Computed values

## GeC7 [P-43m, no. 215], +0.5% biaxial strain in the (001) plane
DFT (PBE) results
hole effective mass m_h* harmonically averaged over directions: 0.347 m_0
strain energy E_s: 0.366 meV/atom
⟨σ_∥⟩ (tension positive): 3.705 GPa

## ScAlO3 [R32], +1.5% biaxial strain in the (11-20) plane
DFT (PBEsol) results
remark: doubtful
hole effective mass m_h* harmonically averaged over directions: 1.806 m_0

## La2ScAlO6 [I4/m, no. 87], +2% uniaxial strain along [100]
DFT (PBEsol) results
hole effective mass m_h* harmonically averaged over directions: 1.035 m_0
strain energy E_s: 3.289 meV/atom
axial stress under uniaxial loading (tensile positive): 4.614 GPa

## TiO2 [Fd-3m, no. 227], at 1.5 GPa
MS2 results
remark: doubtful
hole effective mass m_h* harmonically averaged over directions: 1.377 m_0
experiment: TiO2 (anatase, I41/amd) at ambient pressure: hole mass 0.8 m_e

## GaAl2As3 [Imm2, no. 44], -3.6% uniaxial strain along [100]
mBJ results
hole effective mass m_h* harmonically averaged over directions: 0.266 m_0

## double perovskite Sr2ZnWO6 [P21/c, no. 14], +1.5% uniaxial strain along [010]
DFT (PBEsol) results
remark: doubtful
hole effective mass m_h* harmonically averaged over directions: 0.832 m_0

## Sc3InN4 [R-3m], +0.8% uniaxial strain along [0001]
DFT (PBEsol) results
hole effective mass m_h* harmonically averaged over directions: 0.391 m_0
strain energy E_s: 0.760 meV/atom
axial stress under uniaxial loading (tensile positive): 2.869 GPa

## ordered Mg1.5Cd0.5Sn0.5Si0.5O4 [R3m, no. 160]
DFT (PBE) results
remark: doubtful
hole effective mass m_h* harmonically averaged over directions: 1.724 m_0

## InAlAsP [Pmm2], -3% biaxial strain in the (001) plane
DFT (PBEsol) results
hole effective mass m_h* harmonically averaged over directions: 0.184 m_0
strain energy E_s: 14.49 meV/atom
⟨σ_∥⟩ (tension positive): -3.242 GPa

## ordered In0.2Ga0.4Al0.4As [Cm, no. 8]
DFT (PBE) results
hole effective mass m_h* harmonically averaged over directions: 0.102 m_0

## Ga5ScN6 [Cm, no. 8]
DFT (PBEsol) results
remark: doubtful
hole effective mass m_h* harmonically averaged over directions: 0.588 m_0

## ordered Al0.25Ga0.75P [P-43m, no. 215], +1.2% biaxial strain in the (001) plane
DFT (PBEsol) results
hole effective mass m_h* harmonically averaged over directions: 0.236 m_0
strain energy E_s: 2.296 meV/atom
⟨σ_∥⟩ (tension positive): 1.594 GPa

## Lu4Ti3O12 [R-3, no. 148], -1% biaxial strain in the (0001) plane
optB88-vdW results
remark: doubtful
hole effective mass m_h* harmonically averaged over directions: 0.990 m_0

## defect chalcopyrite ZnGa2S4
DFT (PBEsol) results
hole effective mass m_h* harmonically averaged over directions: 0.435 m_0

## NaLiNb2O6 [R3], -2.4% uniaxial strain along [0001], other dimensions held
GLLB-SC results
hole effective mass m_h* harmonically averaged over directions: 2.704 m_0

## YBi2O4Cl [P4/mmm, no. 123]
DFT (PBE) results
hole effective mass m_h* harmonically averaged over directions: 0.937 m_0
arithmetic mean of the Voigt and Reuss shear moduli: 33.49 GPa
VRH Young's modulus: 86.11 GPa
elastic stiffness constant C11: 161.8 GPa
elastic stiffness constant C12: 84.17 GPa